Computed values

According to r²SCAN+U, Li₂MnSi₂O₆ (Fdd2, #43) has an E_form of -2.75 eV/atom.